| Formula | Symmetry | System | Theory | Remark | Result |
|---|---|---|---|---|---|
| monoclinic Ba₂Au₆MgTl₅ | Pm, monoclinic | - | PET-MAD-S 1.6 (machine-learned potential) | - | shear modulus (Hill average) 14.29 GPa; Young's modulus (Hill average) 38.76 GPa; Poisson's ratio (Hill average) 0.356; longitudinal speed of sound in a polycrystal 2.368 km/s; transverse speed of sound in a polycrystal 1.120 km/s; elastic Debye temperature 126.6 K |
| Sc2TeS | P4/mmm | on the lattice of Sc2TeSe | PET-OMAD-S (machine-learned potential) | - | elastic constant C44 22.61 GPa; Poisson's ratio (Hill average) 0.268; longitudinal speed of sound in a polycrystal 5.041 km/s; transverse speed of sound in a polycrystal 2.839 km/s; elastic Debye temperature 335.0 K |
| hexagonal LaFe₂Ge | P6₃/mmc, hexagonal | - | PBEsol+SOC | - | density of states within about 0.2 eV of the Fermi level 0.660 states/eV per atom; largest spin moment on one atom 1.391 μB; largest orbital moment on one atom, in size 0.024 μB |
| orthorhombic ZrMnPt₂ | Pmmm, orthorhombic | - | PBEsol+DMFT | not the ground state | calculated band gap 0.00 eV |